Computed values

Cd2ZnS2Se [Imm2], (010) surface, 18.2 Å film by HSE06@PBE -> calculated min. direct gap 2.272 eV
α-mercurous molybdate [C2/c] by HSE06@PBE -> calculated min. direct gap 2.671 eV
(11-20)-oriented rhombohedral AlInO3 surface [R3c], 5.2 Å film by PBE+D3(BJ) -> calculated min. direct gap 1.473 eV
CdAs, (010)-oriented film, about 8 Å thick, with Bi for the outermost As by DFT-PBE -> calculated min. direct gap 0.383 eV